First-principles data

DFT (PBEsol) run on BaCaBiBr [R-3m] finished: calculated largest spacing between adjacent energy levels near the Fermi level = 1.837 eV, calculated occupied-unoccupied gap = 1.837 eV
r2SCAN meta-GGA run on Ta5Mo3 [C2/m, #12], (010) slab, 8.0 Å thick layer finished: WF = 3.83 eV
r2SCAN+D4 run on SrCaZnAs2 [Cmc21, #36], (010) slab, 8.2 Å thick layer finished: electron affinity = 1.84 eV
HSE06 hybrid DFT run on FeNb2S6 [C2/m, #12], isolated sheet, 1-layer slab (remark: doubtful: the cells may be in different spin or electronic states, so their differences needn't come from the stated change) finished: WF = 5.80 eV